DFT results

* LiZnSnSbO6 in Pnn2: DD-r2SCANH with spin-orbit coupling smallest vertical gap relative to the band gap E_g, both from DD-r2SCANH 0.05 eV
* Bi4O7 in P-1: DD-r2SCANH with spin-orbit coupling smallest vertical gap relative to the band gap E_g, both from DD-r2SCANH 0.15 eV
* ordered BeSiSb0.5As1.5 in C2: DD-r2SCANH with spin-orbit coupling smallest vertical gap relative to the band gap E_g, both from DD-r2SCANH 0.00 eV
* cubic GaN: DD-r2SCANH with spin-orbit coupling smallest vertical gap relative to the band gap E_g, both from DD-r2SCANH 0.00 eV
* Li2MgO2 in P-3m1: DD-r2SCANH smallest vertical gap relative to the band gap E_g, both from DD-r2SCANH 0.00 eV
* Zn3Ge5Re4O6N10 in Cm: DD-r2SCANH with spin-orbit coupling smallest vertical gap relative to the band gap E_g, both from DD-r2SCANH 0.12 eV
* orthorhombic GeS: DD-r2SCANH with spin-orbit coupling smallest vertical gap relative to the band gap E_g, both from DD-r2SCANH 0.00 eV
* NbO(AsO4) in Pna2_1: DD-r2SCANH with spin-orbit coupling smallest vertical gap relative to the band gap E_g, both from DD-r2SCANH 0.03 eV
* hexagonal Mg3BN3: DD-r2SCANH smallest vertical gap relative to the band gap E_g, both from DD-r2SCANH 0.00 eV
* Al2TeO6 in Pnma: DD-r2SCANH with spin-orbit coupling smallest vertical gap relative to the band gap E_g, both from DD-r2SCANH 0.01 eV
* Cs2NaAcH6 in Fm-3m: DD-r2SCANH with spin-orbit coupling smallest vertical gap relative to the band gap E_g, both from DD-r2SCANH 0.31 eV
* Sr2C3 in C2/m: DD-r2SCANH with spin-orbit coupling smallest vertical gap relative to the band gap E_g, both from DD-r2SCANH 0.07 eV